DFT results

BaInAs [P3m1] by PBEsol -> elastic Debye temperature 191.6 K
RuAuZn₂ [Fm3̄m], in the RuCuZn₂ lattice by r²SCAN -> density of states within about 0.2 eV of the Fermi level 0.323 states/eV per atom, mean Fermi velocity 6.386 10⁵ m/s, Drude plasma energy (mean over directions) 5.636 eV, resistivity times mean free path, ρλ (mean over directions) 11.62 10⁻¹⁶ Ω m²